First-principles data

ordered Sn$_{0.5}$Ge$_{0.4}$Si$_{0.1}$ (Cm); r²SCAN; shortest Sn nearest-neighbour distance: 2.620 angstrom; distance from tin to the furthest atom in its first coordination sphere: 2.833 angstrom
TaK$_3$O$_8$ (I-42m), -1.5% (001) biaxial strain; r²SCAN; electron band mass: 1.51 m_0
NbMo (Cmmm), +1.5% biaxial strain in the (100) plane; PBEsol (remark: without LO-TO splitting); maximum zone-center phonon frequency (no LO-TO splitting): 239 cm⁻¹
NiAs-type iron(II) telluride, [0001] axis strained uniaxially by +0.5%; LDA; magnetic moment per atom: 0.98 Bohr magnetons per atom